First-principles data

Q: What does HSE06+D3(BJ) give for Ti₂HfTe₆ in P-31m, no. 162 (-3% biaxial strain in the (0001) plane, other dimensions held)?
A: The calculated bandgap energy is 0.00 eV.

Q: What does LDA give for chalcopyrite silver indium selenide in I-42d, no. 122 (+1.5% biaxial strain in the (110) plane)?
A: The minimum optical phonon frequency ω_min at the Γ point (imaginary modes negative) is 25.68 1/cm.

Task: estimate the HSE06 result for orthorhombic indium vanadate.
Answer: calculated bandgap energy 4.66 eV

Task: estimate the MS2 result for Hg₅MgSe₄Te₂ in P3m1, no. 156 (on the lattice of MgCd5Se4Te2).
Answer: calculated bandgap energy 0.00 eV